crystal	symmetry	system	method	remark	result
AlSb (aluminium antimonide)	F-43m	gold on the aluminum sublattice at the Sb-core 90° Shockley partial dislocation, Burgers vector 1/6⟨112⟩, line along ⟨110⟩, glide plane (111), core structure: glide set, with the double-period reconstruction, one defect per 17.5 Å of line	r²SCAN	-	nearest-neighbor distance of Au in bulk, q = -2 2.67 Å; Löwdin atomic charge on Au in the bulk (q = -2) 0.51 e
Au atom dissolved interstitially in amorphous InGaZnO4	-	charge +2, mean over cells' lowest sites	r²SCAN	this method missed its lab check; a learned potential made the glass; charge or spin leaves the guest in some cells	shortest Au–X distance (X = any atom) 2.03 Å